Calculations on a pair of substitutional tungsten (replacing ruthenium) and interstitial hydrogen atoms in Ru (ruthenium) (P63/mmc) (supercell with 96 lattice sites) with RPBE on rescaled r2SCAN geometries (remark: not checked against measurements; only an order of magnitude, with no vibrational entropy) yield a base-10 logarithm of the mass-action constant for pair formation at 100 °C (dilute solution, concentrations per host atom) of 1.5 and a base-10 logarithm of the mass-action constant for pair formation at 400 °C (dilute solution, concentrations per host atom) of 1.4.